BLYP+D3(BJ) gives 15R-SiC in R3m a conduction-band effective mass of 0.37 m_e. In the lab, SiC (R3m) shows an electron mass of 1 m_e (15R).

PBE+D3 predicts that trigonal Ag$_{2}$PbAsI in P3m1, No. 156 has a conduction-band effective mass of 0.13 m_e.

PBE+D3(BJ) predicts that trigonal InGa$_{3}$Se$_{3}$S in P3m1, No. 156 has a conduction-band effective mass of 0.12 m_e.

DFT-PBE predicts that tetragonal ZnGeO$_{2}$ in P4mm, No. 99 has a conduction-band effective mass of 0.84 m_e.